TiSi2N4 (space group P-3m1)
functional: r2SCAN+rVV10
D_calc: 3.73 g/cm3
signed distance to the hull of all other phases (positive above): 99 meV atom⁻¹
cohesive energy: 6.20 eV/atom

Sc10GeN9 (space group P4mm), (001) facet
functional: r²SCAN
E_surf: 0.74 J/m^2

SnIrBr5 (space group P2_1)
functional: r²SCAN
bulk modulus: 7 GPa

Co3CuGe4 (space group Pm)
functional: r²SCAN
modulus of rigidity: 77 GPa
modulus of elasticity in tension: 197 GPa